Calculated properties

An O atom (neighbours Ga at 1.83 Å (which has 4 O), In at 2.11 Å (6 O), In at 2.18 Å (5 O)) in amorphous InGaZnO4 (defect-free, quenched sample 8, 1 eV broadening, energy scale calibrated to ZnO's measured peak) was studied in r2SCAN with half a core hole (remark: not checked against measurements; a learned potential made the glass), where its peak cross-section of the O K-edge absorption (1st of 2 peaks) equals 0.94 Mb and its peak cross-section of the O K-edge absorption (2nd of 2 peaks) equals 1.06 Mb.